Calculated properties

The initial uptake of HfCl4 with no inhibitor on H-terminated Si(110), one H per uppermost Si atom, vs. non-crystalline SiO₂ with 4.1 OH per nm² (precursor at 10 Pa) was studied in transition-state theory on ωB97M-V//r2SCAN+rVV10 (no better than guessing on published processes) (remark: r2SCAN+rVV10 missed its lab check on sticking probabilities; first steps on ideal surfaces, not a film's selectivity; one patch of a glass that a learned potential made; the limits are for a further step that takes 1 s or no time; the slab has a lower form; this approach missed its lab check on selectivity), where its lower limit of log10 of the uptake rate on H-terminated Si(110) over that on SiO2 (150 °C) equals -26.3, its lower limit of log10 of the uptake rate on H-terminated Si(110) over that on SiO2 (250 °C) equals -22.1, its lower limit of log10 of the uptake rate on H-terminated Si(110) over that on SiO2 (350 °C) equals -19.1, its upper limit of log10 of the uptake rate on H-terminated Si(110) over that on SiO2 (150 °C) equals -17.8, its upper limit of log10 of the uptake rate on H-terminated Si(110) over that on SiO2 (250 °C) equals -15.2 and its upper limit of log10 of the uptake rate on H-terminated Si(110) over that on SiO2 (350 °C) equals -13.4.